DFT results

* YB2C2 [P4/mbm, tetragonal], Sr dopant on an Y site (Sr_{Y}), 1 out of 8: r2SCAN electronic DOS in a window of about ±0.4 eV centered on the Fermi energy 0.151 states/eV per atom